Q: What does the study of doping limits (r²SCAN, against HSE06's band edges) give for Ag2CdSiS4 [I-42m]?
A: The n-type pinning energy below the CBM is 0.88 eV and the p-type dopability limit above the valence band edge is 0.31 eV.